Simulation summary

crystal; symmetry; system; theory; surface energy [J m⁻²]
MoN; Pnma; (101) surface, ending in N over 2 Mo; r2SCAN meta-GGA; 2.32
Ba4BiO6; R-3c; (01-12) surface, ending in half a plane of Bi over O; r2SCAN meta-GGA; 0.58
Ti₂MoSn; P4/mmm, tetragonal; (100) surface, a half-occupied layer of Ti termination above MoSn; r2SCAN meta-GGA; 2.12
MgCo₂Si; P4/mmm, tetragonal; (001) surface, a half-occupied layer of Mg termination above Co; r2SCAN meta-GGA; 1.88
SmCu₂Sn₂; P4/nmm, tetragonal; (102) surface, Cu termination above Sm; r2SCAN meta-GGA; 0.95
ErSi2; P6/mmm; (0001) surface, ending in half a plane of Si over Er; r2SCAN meta-GGA; 1.17
wurtzite-stannite Cu2CdGeS4; Pmn21; (120) surface, ending in Ge over CuS; r2SCAN meta-GGA; 0.49
EuPd₂Si₂; I4/mmm, tetragonal; (001) surface, a half-occupied layer of Eu termination above Si; r2SCAN meta-GGA; 1.41
ordered Bi₂Te₂.₅Se₀.₅; C2/m, monoclinic; (100) surface, BiTe₂ termination above Bi; r2SCAN+rVV10; 0.37
TiOCl; Pmmn, orthorhombic; (001) surface, Cl termination above Ti; r2SCAN+U+rVV10; 0.12
HfVO₄; C2/m, monoclinic; (110) surface, O termination above O and V; r2SCAN+U; 0.97
Rb₂HgSnTe₄; I-42m, tetragonal; (101) surface, a half-occupied layer of RbSn termination above Te; r2SCAN+rVV10; 0.47